Simulation summary

| compound | symmetry | system | functional | work function [eV] |
|---|---|---|---|---|
| Al4RuMo | Cmmm | (0 1 0)-oriented surface, 12.7 Å slab | r2SCAN meta-GGA | 3.86 |
| SnPd2Ca | - | (001) thin film, ~11 Å thick, indexed on the ordered crystal's axes | DFT-LDA | 3.19 |